DFT results

Q: What does r2SCAN give for a neutral Pd vacancy defect in TiPt9Pd2 (P4/mmm, tetragonal) (24 atoms per supercell, pure elements as reference)?
A: The energy of formation is 0.76 eV.

Q: What does HSE06 give for a Na-on-Ta substitution in zinc tantalate (P42/mnm, tetragonal) (site fraction 1/8)?
A: The theoretical largest gap near E_F is 2.400 eV, the theoretical gap between the highest occupied and lowest unoccupied levels is 0.190 eV, the net magnetic moment of the simulation cell (spin only) is 4 Bohr magnetons and the maximum local spin moment is 0.990 Bohr magnetons.
Measurements on undoped ZnTa2O6 (Pbcn) find a band gap of 4.36 eV.

Q: What does HSE06 give for Mo substituting for Ti in tetragonal SrTiO3 (I4/mcm) (1 in 8)?
A: The substitution energy is 4.37 eV.

Q: What does LDA give for a neutral S antisite on the Ta site (site 1 of 2) in Ta2MoVS8 (Pmm2, orthorhombic) (24 atoms per supercell, pure elements as reference) (remark: doubtful: it includes the strain energy of another functional's geometry)?
A: The energy of formation is 5.27 eV.

Q: What does HSE03 give for a sheet of Hf3TiS4Se4 (Cm) (1 layer)?
A: The theoretical band gap is 0.89 eV.

Q: What does PBEsol give for the (110) face of Hf2TaIr (P4/mmm, tetragonal) (4.6 Å thick)?
A: The work function is 4.09 eV.

Q: What does TASK give for a Pt-on-Cd substitution in cadmium diarsenide (I4122, tetragonal) (site fraction 1/8)?
A: The theoretical largest gap near E_F is 0.544 eV and the theoretical gap between the highest occupied and lowest unoccupied levels is 0.544 eV.
In the lab, undoped CdAs2 (I4122) shows a band gap of 1.0 eV (approximate value, crystalline).

Q: What does PBEsol give for Ba5Se4Te (Immm, orthorhombic)?
A: The average volume per atom is 36.7 Å³ per atom.

Task: estimate the MACE-MPA-0 (machine-learned potential) result for Zr3SnSi (Cmmm, orthorhombic).
Answer: Debye temperature Θ_D from the average sound velocity 388.4 K

Q: What does SCAN give for a neutral Zr vacancy in Hf2ZrC3 (P-3m1) (36-atom cell, from the pure elements) (remark: doubtful: it includes the strain energy of another functional's geometry)?
A: The energy of formation is 9.79 eV.

Q: What does PBEsol+DMFT give for a Mo-on-Ti substitution in orthorhombic calcium titanate (Pnma, orthorhombic) (dopant: Mo, 25%)?
A: The largest paramagnetic-state d-shell local moment at long times is 1.532 Bohr magnetons and the largest instantaneous d-shell magnetic moment is 2.026 Bohr magnetons.

Q: What does LDA give for TiNi6Ge6 (P6/mmm, hexagonal) (remark: doubtful: it includes the strain energy of another functional's geometry)?
A: The heat of formation is -0.34 eV/atom.

Task: estimate the r²SCAN+D3(BJ)-ATM result for a Pt-on-Mg substitution in magnesium oxide (Fm-3m, cubic) (site fraction 1/27).
Answer: net magnetic moment of the simulation cell (spin only) 2 Bohr magnetons and maximum local spin moment 1.280 Bohr magnetons

Task: estimate the r²SCAN+rVV10 result for a neutral Zn vacancy (site 2 of 3) in Pd4AuZn5 (P4/mmm) (40-atom cell, from the pure elements) (remark: doubtful: it includes the strain energy of another functional's geometry).
Answer: energy of formation 1.19 eV

Task: estimate the HSE06 result for chalcostibite copper antimony disulfide.
Answer: theoretical largest gap near E_F 1.599 eV and theoretical gap between the highest occupied and lowest unoccupied levels 1.599 eV
When it is measured, the band gap is 1.5 eV (direct, p-type).

Q: What does r²SCAN-L give for a Pd-on-Pt substitution in L10 CoPt (site fraction 1/16)?
A: The DOS within ~0.4 eV of E_F is 1.008 states/eV per atom, the spin polarization near E_F is -61.05 %, the net magnetic moment of the simulation cell (spin only) is 36.47 Bohr magnetons and the maximum local spin moment is 1.934 Bohr magnetons.

Task: estimate the PBEsol result for HfAgAu7 (Fmm2, orthorhombic).
Answer: DOS within ~0.4 eV of E_F 0.476 states/eV per atom

Q: What does r2SCAN give for a neutral Br vacancy defect (site 1 of 2) in WTlOBr4 (C2/m, monoclinic) (28-atom supercell)?
A: The DOS within ~0.4 eV of E_F is 0.578 states/eV per atom.

Q: What does HSE06 give for the (101) face of Zr4NbGa3 (I4/mcm, tetragonal) (4.7 Å thick)?
A: The theoretical band gap is 0.00 eV.

Q: What does PBEsol give for an O-on-F substitution (6-fold site) in Cs2RbTiF6 (I4/m, tetragonal) (site fraction 1/18)?
A: The DOS within ~0.4 eV of E_F is 0.336 states/eV per atom, the spin polarization near E_F is 88.90 %, the net magnetic moment of the simulation cell (spin only) is 2 Bohr magnetons and the maximum local spin moment is 0.681 Bohr magnetons.

Q: What does r²SCAN+D3(BJ)-ATM give for a free-standing 2D crystal of WMo3Se4Te4 (remark: doubtful)?
A: The IP is 5.66 eV.

Q: What does r2SCAN give for the (10-11) face of WPd4 (R-3m, rhombohedral) (7.1 Å thick)?
A: The mean nearest-neighbor separation is 2.673 Å, the slab thickness between the outermost nuclei is 6.604 Å and the shortest interatomic distance is 2.630 Å.

Q: What does PBEsol+DMFT give for a Bi-on-As substitution in CaMn2As2 (P-3m1, trigonal) (site fraction 1/12)?
A: The largest paramagnetic-state d-shell local moment at long times is 4.669 Bohr magnetons and the largest instantaneous d-shell magnetic moment is 4.705 Bohr magnetons.

Q: What does r2SCAN give for a Sb-on-Ti substitution in tetragonal lead titanate (site fraction 1/8)?
A: The lattice parameter a is 3.916 Å, the c-axis lattice parameter is 4.189 Å, the ⟨d_NN⟩ (dopant site, 5-fold coordination) is 1.966 Å and the per-atom volume change ΔV/V_0 is -2.995 %.

Q: What does PET-OMat-S (machine-learned potential) give for a neutral Al vacancy defect in Ti3AlN2 MAX phase (48 atoms per supercell, pure elements as reference)?
A: The energy of formation is 2.75 eV.

Q: What does rev-vdW-DF2 give for the (10-11) face of Mg2Hf2Pt3 (R-3m, rhombohedral) (11.7 Å thick) (remark: doubtful: it includes the strain energy of another functional's geometry)?
A: The surface energy σ is 1.92 J m-2.

Q: What does r²SCAN+rVV10 give for a neutral Si vacancy defect (next to 4 Ge) in Si4CGe3 (Pmm2, orthorhombic) (32 atoms per supercell, pure elements as reference)?
A: The energy of formation is 2.21 eV.

Task: estimate the PBEsol result for a Sb-on-Te substitution in Na3TeF (R-3m, rhombohedral) (site fraction 1/7).
Answer: substitution energy 2.52 eV

Q: What does r2SCAN give for the (110) surface of Nb5Cr4Al (P4/mmm) (8.8 Å film)?
A: The work function is 4.63 eV.

Task: estimate the GAM result for a Cd-on-Ga substitution in Ti4GaN2 (Cmcm, orthorhombic) (site fraction 1/6).
Answer: DOS within ~0.4 eV of E_F 0.485 states/eV per atom

Task: estimate the r²SCAN+D3(BJ)-ATM+SOC result for Ca2AuGa (Amm2, orthorhombic).
Answer: DOS within ~0.2 eV of E_F 0.727 states/eV per atom and average electron speed at the Fermi level 4.280 10⁵ m/s

Q: What does r2SCAN give for a neutral Ge vacancy defect in Hf3Ge (P1, triclinic) (32-atom supercell)?
A: The DOS within ~0.4 eV of E_F is 0.834 states/eV per atom.